Calculated properties

According to r2SCAN meta-GGA, La2PdCu4Ga3 [P-4m2, #115] has a plasma frequency of 4.41 eV, a rms Fermi velocity of 4.78 ×10⁵ m/s, a resistivity times mean free path of 13.0 ×10⁻¹⁶ Ω m², a lowest plasma frequency of 3.23 eV, a highest plasma frequency of 4.90 eV and a resistivity times mean free path along best axis of 10.5 ×10⁻¹⁶ Ω m².
According to r2SCAN meta-GGA, TiTaGeC [P6_3mc, #186] has a plasma frequency of 5.24 eV, a rms Fermi velocity of 5.53 ×10⁵ m/s, a resistivity times mean free path of 11.2 ×10⁻¹⁶ Ω m², a lowest plasma frequency of 3.92 eV, a highest plasma frequency of 5.79 eV and a resistivity times mean free path along best axis of 9.41 ×10⁻¹⁶ Ω m².
According to r2SCAN meta-GGA, RaNiH4 [Cmcm, #63] has a plasma frequency of 0.67 eV, a rms Fermi velocity of 2.51 ×10⁵ m/s, a resistivity times mean free path of 298 ×10⁻¹⁶ Ω m², a lowest plasma frequency of 0.56 eV, a highest plasma frequency of 0.72 eV and a resistivity times mean free path along best axis of 256 ×10⁻¹⁶ Ω m².
At the r²SCAN+rVV10 level, PtV2Te6 [C2/m, #12] shows a plasma frequency of 2.03 eV, a rms Fermi velocity of 2.58 ×10⁵ m/s, a resistivity times mean free path of 34.1 ×10⁻¹⁶ Ω m², a lowest plasma frequency of 1.41 eV, a highest plasma frequency of 2.65 eV and a resistivity times mean free path along best axis of 19.9 ×10⁻¹⁶ Ω m².
At the r2SCAN meta-GGA level, AgCu3S3 [R-3] shows a plasma frequency of 2.71 eV, a rms Fermi velocity of 2.55 ×10⁵ m/s, a resistivity times mean free path of 19.3 ×10⁻¹⁶ Ω m², a lowest plasma frequency of 2.11 eV, a highest plasma frequency of 2.96 eV and a resistivity times mean free path along best axis of 17.0 ×10⁻¹⁶ Ω m².
According to r2SCAN meta-GGA, YMgGa [P63/mmc] has a plasma frequency of 3.17 eV, a rms Fermi velocity of 7.17 ×10⁵ m/s, a resistivity times mean free path of 37.0 ×10⁻¹⁶ Ω m², a lowest plasma frequency of 2.81 eV, a highest plasma frequency of 3.80 eV and a resistivity times mean free path along best axis of 27.2 ×10⁻¹⁶ Ω m².
According to r2SCAN meta-GGA, CsCl-type MgTl has a plasma frequency of 9.64 eV, a rms Fermi velocity of 15.6 ×10⁵ m/s and a resistivity times mean free path of 8.64 ×10⁻¹⁶ Ω m².
At the r2SCAN meta-GGA level, Ca2Ag2In [Immm, #71] shows a plasma frequency of 4.31 eV, a rms Fermi velocity of 6.63 ×10⁵ m/s, a resistivity times mean free path of 19.2 ×10⁻¹⁶ Ω m², a lowest plasma frequency of 3.10 eV, a highest plasma frequency of 5.64 eV and a resistivity times mean free path along best axis of 12.7 ×10⁻¹⁶ Ω m².
According to r2SCAN meta-GGA, Ag2Au5Sb [Cmmm, #65] has a plasma frequency of 5.19 eV, a rms Fermi velocity of 8.05 ×10⁵ m/s, a resistivity times mean free path of 15.4 ×10⁻¹⁶ Ω m², a lowest plasma frequency of 5.06 eV, a highest plasma frequency of 5.29 eV and a resistivity times mean free path along best axis of 15.0 ×10⁻¹⁶ Ω m².
According to r2SCAN meta-GGA, Pt6B [Fddd] has a plasma frequency of 5.40 eV, a rms Fermi velocity of 3.95 ×10⁵ m/s, a resistivity times mean free path of 7.99 ×10⁻¹⁶ Ω m², a lowest plasma frequency of 5.06 eV, a highest plasma frequency of 5.78 eV and a resistivity times mean free path along best axis of 7.37 ×10⁻¹⁶ Ω m².
At the r2SCAN meta-GGA level, Ti5MoIn2 [I4/mmm] shows a plasma frequency of 1.92 eV, a rms Fermi velocity of 2.12 ×10⁵ m/s, a resistivity times mean free path of 31.5 ×10⁻¹⁶ Ω m², a lowest plasma frequency of 1.82 eV, a highest plasma frequency of 2.10 eV and a resistivity times mean free path along best axis of 23.9 ×10⁻¹⁶ Ω m².
At the r2SCAN meta-GGA level, Hf2MnIr [P4/mmm, #123] shows a plasma frequency of 2.66 eV, a rms Fermi velocity of 4.38 ×10⁵ m/s, a resistivity times mean free path of 33.8 ×10⁻¹⁶ Ω m², a lowest plasma frequency of 2.09 eV, a highest plasma frequency of 2.91 eV and a resistivity times mean free path along best axis of 27.9 ×10⁻¹⁶ Ω m².
At the r2SCAN meta-GGA level, Pb2MgIrO6 [P2_1/c, #14] shows a plasma frequency of 0.71 eV, a rms Fermi velocity of 2.06 ×10⁵ m/s, a resistivity times mean free path of 206 ×10⁻¹⁶ Ω m², a lowest plasma frequency of 0.50 eV, a highest plasma frequency of 0.85 eV and a resistivity times mean free path along best axis of 158 ×10⁻¹⁶ Ω m².
At the r2SCAN meta-GGA level, BaPd4B [Pnma] shows a plasma frequency of 2.82 eV, a rms Fermi velocity of 4.76 ×10⁵ m/s, a resistivity times mean free path of 31.1 ×10⁻¹⁶ Ω m², a lowest plasma frequency of 1.92 eV, a highest plasma frequency of 3.67 eV and a resistivity times mean free path along best axis of 19.6 ×10⁻¹⁶ Ω m².
At the r2SCAN meta-GGA level, SrIr2Ge2 [I4/mmm, #139] shows a plasma frequency of 4.03 eV, a rms Fermi velocity of 7.14 ×10⁵ m/s, a resistivity times mean free path of 22.4 ×10⁻¹⁶ Ω m², a lowest plasma frequency of 3.45 eV, a highest plasma frequency of 4.98 eV and a resistivity times mean free path along best axis of 16.4 ×10⁻¹⁶ Ω m².
At the r2SCAN meta-GGA level, MgTiZn3 [P-1, #2] shows a plasma frequency of 2.53 eV, a rms Fermi velocity of 2.98 ×10⁵ m/s, a resistivity times mean free path of 24.8 ×10⁻¹⁶ Ω m², a lowest plasma frequency of 2.22 eV, a highest plasma frequency of 2.90 eV and a resistivity times mean free path along best axis of 20.1 ×10⁻¹⁶ Ω m².
According to r²SCAN+rVV10, YScBiTe [R3m, #160] has a plasma frequency of 2.18 eV, a rms Fermi velocity of 3.83 ×10⁵ m/s, a resistivity times mean free path of 41.3 ×10⁻¹⁶ Ω m², a lowest plasma frequency of 1.69 eV, a highest plasma frequency of 2.39 eV and a resistivity times mean free path along best axis of 34.5 ×10⁻¹⁶ Ω m².
According to r2SCAN meta-GGA, V3Fe4Ga [R-3m] has a plasma frequency of 3.02 eV, a rms Fermi velocity of 2.28 ×10⁵ m/s, a resistivity times mean free path of 13.3 ×10⁻¹⁶ Ω m², a lowest plasma frequency of 2.99 eV, a highest plasma frequency of 3.09 eV and a resistivity times mean free path along best axis of 13.1 ×10⁻¹⁶ Ω m².
At the r2SCAN meta-GGA level, Sc7Mg2Co2 [Imm2, #44] shows a plasma frequency of 1.93 eV, a rms Fermi velocity of 2.03 ×10⁵ m/s, a resistivity times mean free path of 29.0 ×10⁻¹⁶ Ω m², a lowest plasma frequency of 1.44 eV, a highest plasma frequency of 2.61 eV and a resistivity times mean free path along best axis of 16.3 ×10⁻¹⁶ Ω m².
At the r²SCAN+rVV10 level, SnSbP [Cm, #8] shows a plasma frequency of 3.24 eV, a rms Fermi velocity of 7.48 ×10⁵ m/s, a resistivity times mean free path of 37.2 ×10⁻¹⁶ Ω m², a lowest plasma frequency of 2.30 eV, a highest plasma frequency of 3.90 eV and a resistivity times mean free path along best axis of 26.1 ×10⁻¹⁶ Ω m².
At the r2SCAN meta-GGA level, Sr2Pd6BiSb [C2/m, #12] shows a plasma frequency of 3.50 eV, a rms Fermi velocity of 5.29 ×10⁵ m/s, a resistivity times mean free path of 22.1 ×10⁻¹⁶ Ω m², a lowest plasma frequency of 3.14 eV, a highest plasma frequency of 3.68 eV and a resistivity times mean free path along best axis of 19.5 ×10⁻¹⁶ Ω m².
At the r2SCAN meta-GGA level, Y3RuGa3Sn2 [P-62m] shows a plasma frequency of 1.86 eV, a rms Fermi velocity of 3.11 ×10⁵ m/s, a resistivity times mean free path of 52.3 ×10⁻¹⁶ Ω m², a lowest plasma frequency of 1.52 eV, a highest plasma frequency of 2.02 eV and a resistivity times mean free path along best axis of 45.1 ×10⁻¹⁶ Ω m².
According to r2SCAN meta-GGA, Mg4Rh3Pd [I4/mmm, #139] has a plasma frequency of 5.85 eV, a rms Fermi velocity of 6.87 ×10⁵ m/s, a resistivity times mean free path of 10.4 ×10⁻¹⁶ Ω m², a lowest plasma frequency of 5.74 eV, a highest plasma frequency of 5.90 eV and a resistivity times mean free path along best axis of 10.1 ×10⁻¹⁶ Ω m².
At the r2SCAN meta-GGA level, LaFe2Ga2C [P4/mmm, #123] shows a plasma frequency of 2.56 eV, a rms Fermi velocity of 3.04 ×10⁵ m/s, a resistivity times mean free path of 26.0 ×10⁻¹⁶ Ω m², a lowest plasma frequency of 1.95 eV, a highest plasma frequency of 2.82 eV and a resistivity times mean free path along best axis of 22.8 ×10⁻¹⁶ Ω m².
According to r2SCAN meta-GGA, BaMg6Au4 [P-6m2, #187] has a plasma frequency of 3.96 eV, a rms Fermi velocity of 5.00 ×10⁵ m/s, a resistivity times mean free path of 17.8 ×10⁻¹⁶ Ω m², a lowest plasma frequency of 2.88 eV, a highest plasma frequency of 5.52 eV and a resistivity times mean free path along best axis of 10.0 ×10⁻¹⁶ Ω m².
According to r2SCAN meta-GGA, Rb3Na2ScF9 [P-3m1, #164] has a plasma frequency of 0.59 eV, a rms Fermi velocity of 0.82 ×10⁵ m/s, a resistivity times mean free path of 143 ×10⁻¹⁶ Ω m², a lowest plasma frequency of 0.02 eV, a highest plasma frequency of 0.73 eV and a resistivity times mean free path along best axis of 95.1 ×10⁻¹⁶ Ω m².
According to r2SCAN meta-GGA, Ti6Ni5Cu [P-1, #2] has a plasma frequency of 2.31 eV, a rms Fermi velocity of 1.92 ×10⁵ m/s, a resistivity times mean free path of 19.4 ×10⁻¹⁶ Ω m², a lowest plasma frequency of 1.54 eV, a highest plasma frequency of 2.80 eV and a resistivity times mean free path along best axis of 13.9 ×10⁻¹⁶ Ω m².
According to r2SCAN meta-GGA, NiCu2Zn [P4/mmm, #123] has a plasma frequency of 6.00 eV, a rms Fermi velocity of 8.11 ×10⁵ m/s, a resistivity times mean free path of 11.6 ×10⁻¹⁶ Ω m², a lowest plasma frequency of 4.53 eV, a highest plasma frequency of 6.61 eV and a resistivity times mean free path along best axis of 9.78 ×10⁻¹⁶ Ω m².
According to r2SCAN meta-GGA, Zr2Ir3Al [P6_3/mmc, #194] has a plasma frequency of 3.64 eV, a rms Fermi velocity of 3.54 ×10⁵ m/s, a resistivity times mean free path of 14.0 ×10⁻¹⁶ Ω m², a lowest plasma frequency of 3.40 eV, a highest plasma frequency of 4.07 eV and a resistivity times mean free path along best axis of 11.6 ×10⁻¹⁶ Ω m².
According to r2SCAN meta-GGA, TiTa2Sn [P4/mmm] has a plasma frequency of 3.77 eV, a rms Fermi velocity of 3.68 ×10⁵ m/s, a resistivity times mean free path of 14.2 ×10⁻¹⁶ Ω m², a lowest plasma frequency of 3.60 eV, a highest plasma frequency of 3.85 eV and a resistivity times mean free path along best axis of 13.9 ×10⁻¹⁶ Ω m².
According to r2SCAN meta-GGA, Ni2AuSi4 [R-3m] has a plasma frequency of 5.67 eV, a rms Fermi velocity of 9.34 ×10⁵ m/s, a resistivity times mean free path of 14.8 ×10⁻¹⁶ Ω m², a lowest plasma frequency of 3.19 eV, a highest plasma frequency of 6.56 eV and a resistivity times mean free path along best axis of 11.1 ×10⁻¹⁶ Ω m².
At the r2SCAN meta-GGA level, Mg2HfZr9 [P4/mmm, #123] shows a plasma frequency of 2.70 eV, a rms Fermi velocity of 2.37 ×10⁵ m/s, a resistivity times mean free path of 17.5 ×10⁻¹⁶ Ω m², a lowest plasma frequency of 2.13 eV, a highest plasma frequency of 2.95 eV and a resistivity times mean free path along best axis of 14.4 ×10⁻¹⁶ Ω m².